First-principles data

## interstitial O near the interface of HfO2/SiO2 on Si(001), 2.7 Å into the amorphous SiO2 from interface 2, the first interface of SiO2 with HfO2, bonded to 2 Si at charge -1, bonded to 2 Si at charge -2
HISS results
remark: one site in one model; its rebonding leaves an atom further out short of a bond; not converged with the cell's size; the same calculation in HSE06 missed its lab check
(-1/-2) charge transition level above the Si VBM: 1.19 eV

## interstitial O near the Si(111)/SiO2 interface, 0.6 Å deep in the Si from interface 1, bonds to 2 Si at charge 0 vs. 2 Si at charge -2
r2SCAN meta-GGA results
remark: one site in one model; one charge is only metastable; its depth differs with its charge; the same calculation in HSE06 missed its lab check
(0/-2) charge transition level above the Si VBM: 2.10 eV